DFT results

* Cd₂HgMgO₄ in Cmmm: DFT (PBEsol) (remark: doubtful: the cell and its end members may not have kept one structure) mixing energy relative to MgCd₃O₄ and MgHg₃O₄ in the Cmmm structure -4.216 meV/atom